Calculated properties

When the reaction Zr(N(CH3)2)4* + H* → Zr(N(CH3)2)3* + HN(CH3)2* on Al-terminated D023-ZrAl3(110) is calculated with r2SCAN+rVV10//rev-vdW-DF2 (remark: the same calculation in rev-vdW-DF2 missed its lab check), the activation barrier from the separately adsorbed reactants is 1.30 eV. We ran r2SCAN+rVV10//rev-vdW-DF2 on the reaction Ir(EtCp)(chd)* + H* → Ir(chd)* + EtCpH* on Ir(211) precovered with 5.5 H per nm² (1.82 nm² cell, EtCpH: 1-ethylcyclopentadiene, chd: 1,3-cyclohexadiene) (remark: the same calculation in rev-vdW-DF2 missed its lab check on clean surfaces' barriers; an adsorbate's ring lies on the surface, and has nearly left its metal) and found that its activation barrier from the separately adsorbed reactants is 1.92 eV. We ran r2SCAN+rVV10//rev-vdW-DF2 on the reaction of adsorbed MoF6 with adsorbed Al to give adsorbed MoF5 and adsorbed AlF on Mo(321) pre-covered with 5.4 Al atoms per nm² (1.11 nm² cell) (remark: the same calculation in rev-vdW-DF2 missed its lab check on clean surfaces' barriers; a lower minimum lies just before the saddle; further bonds break past the saddle) and found that its activation barrier from the separately adsorbed reactants is 0.40 eV.